Calculations on Ni_3 on Si(111):CH3, one CH3 per outermost Si atom (without surface reaction) with rev-vdW-DF2 (remark: the same calculation in r2SCAN+rVV10 missed its lab check; an atom lies within the surface; may include a change of the surface itself; the flat form isn't level) yield an energy of the heaped or upright form less the flat-lying form of 1.50 eV.

Calculations on Sb_3 on TiN(111):NH, with NH in all sites of the next N layer (without surface reaction) with PBEsol (remark: the same calculation in r2SCAN+rVV10 missed its lab check; an idealized termination) yield an energy of the heaped or upright form less the flat-lying form of 0.22 eV.

With PBEsol, we obtain for a 5-atom Sn cluster on α-cristobalite SiO2(101) with 4.9 single silanols per nm² (unreacted with the surface) (remark: the same calculation in r2SCAN+rVV10 missed its lab check; the flat form isn't level) an energy of the heaped or upright form less the flat-lying form of -0.55 eV.